Computed values

With r²SCAN+rVV10, we obtain for the band of the antisymmetric C-H stretch of CH3 bonded to Si (4 modes per cell) at the reacting site after the step O-H* + SiMe3(OMe) → O-SiMe2(OMe)* + CH4 on Q³ α-cristobalite SiO2(101) surface (4.9 SiOH nm⁻²) (in-plane cell area of 1.6 nm²) (remark: the product may have lower forms) an avg. bond length (stretching bonds) of 1.094 angstrom and a Cartesian spring constant between the bonded atoms along the internuclear axis of 30.2 eV/Å².